DFT results

* Ca2 O6 Sc1 V1 (space group I4/m, tetragonal), +2% (001) biaxial strain, out-of-plane dimension fixed: r2SCAN+rVV10 (remark: doubtful) hole mass (harmonic mean over directions) 2.210 m_e
* Sr2NbTiO6 (space group P4/mmm), -1% biaxial strain in the (001) plane: SevenNet-l3i5 (machine-learned potential) volume 12.8 Å³/atom
* Mg3SSeTe (space group P3m1), -0.5% uniaxial strain along [11-20]: CHGNet 0.3.0 (machine-learned potential) volume 27.8 Å³/atom
* Ni3Sn2Bi2 (space group Cm): DFT (LDA) computed band gap 0.00 eV
* Al5 Cu1 Ir1 (space group P-6m2, hexagonal): SevenNet-0 (machine-learned potential) elastic constant C44 25.97 GPa, Poisson's ratio (Hill average) 0.384, longitudinal speed of sound in a polycrystal 5.086 km/s, transverse speed of sound in a polycrystal 2.210 km/s, elastic Debye temperature 300.4 K
* O8 Si1 Ti1 Zr2 (space group Cmmm, orthorhombic), uniaxially strained by -3% along [100], zero transverse strain: DFT (r2SCAN) (remark: doubtful) electron effective mass 1.78 m_e
* Ba1 Pb1 Se6 V2 (space group P-6m2, hexagonal): DFT-PBE volume 24.7 Å³/atom
* Li1 Na1 O6 Ta2 (space group R32, rhombohedral), under uniaxial strain of +3% in the [1-100] direction: DFT-PBE (remark: doubtful) hole mass (harmonic mean over directions) 2.943 m_e
* As5 Ga3 In2 (space group R3m, rhombohedral): AM05 (remark: doubtful: it includes the strain energy of another functional's geometry) formation energy -0.25 eV/atom
* Ba2 O6 Sn1 Ti1 (space group P4/mmm, tetragonal): DFT-PBE electron effective mass 0.29 m_e
* In2Al3As5 (space group I-4m2): DFT-PBEsol lattice constant a 4.132 Å, lattice constant c 29.16 Å, density 4.572 g/cm³, mean distance to the nearest neighbour 2.501 Å, shortest distance from Al to its first shell of neighbours 2.471 Å, longest distance from Al to its first shell of neighbours 2.483 Å
* Cu1 Pb2 Zr1 (space group P4/nmm, tetragonal): PET-MAD-S 1.6 (machine-learned potential) (remark: without LO-TO splitting) highest zone-center phonon 159 cm-1